Simulation summary

Task: estimate the transition-state theory on rev-vdW-DF2//r²SCAN+rVV10 result for the reaction O-SiMe2(OMe)* + O3 → O-SiMe(OMe)(OOOMe)* (oxidant's insertion; following O-H* + SiMe2(OMe)2 → O-SiMe2(OMe)* + MeOH; the grafted Si is bonded to one O of the surface) on hydroxylated α-cristobalite SiO<sub>2</sub>(101) with 4.9 single silanols per nm² (1.63 nm² supercell) (remark: not checked against measurements; a lower path may exist; one determinant describes ozone poorly).
Answer: log10 of the reaction rate per free site in s⁻¹ from the gas at 1 Torr and 100 °C -8.8, log10 of the reaction rate per free site in s⁻¹ from the gas at 1 Torr and 200 °C -6.5, log10 of the reaction rate per free site in s⁻¹ from the gas at 1 Torr and 300 °C -5.0, log10 of the reaction rate per free site in s⁻¹ from the gas at 1 Torr and 400 °C -3.9, log10 of the surface reaction rate constant in s⁻¹, starting from the adsorbed state, at 100 °C -1.6 and log10 of the surface reaction rate constant in s⁻¹, starting from the adsorbed state, at 200 °C 1.3